Calculated properties

Formula  Symmetry  Theory  Remark  Energy of mixing from InGeTe and InPbTe in the R-3m structure [meV/atom]
In2PbGeTe2  Cm  r2SCAN  doubtful: it includes the strain energy of another functional's geometry  -5.142